DFT results

formula & symmetry & method & shear modulus [GPa] & E-modulus [GPa] \\
\hline
Nb$_2$V$_4$O$_9$ & P3c1, no. 158 & r²SCAN & 85 & 220 \\
CaY$_2$Te$_4$ & C2/m, no. 12 & r2SCAN+rVV10 & 22 & 54 \\
ScVO4 & P21/c & r²SCAN & 42 & 110 \\
CoIn & P6/mmm & r²SCAN & 47 & 122 \\
1T-SiTe2 & P-3m1 & r2SCAN+D4 & 11 & 30 \\
MnCoNi$_3$Be$_2$Si & P4/nmm, no. 129 & r²SCAN & 91 & 236 \\
Sr$_2$BiFeO$_6$ & C2/m, no. 12 & r2SCAN+U & 59 & 156 \\
URuIr$_2$ & P4/mmm, no. 123 & r²SCAN & 141 & 362 \\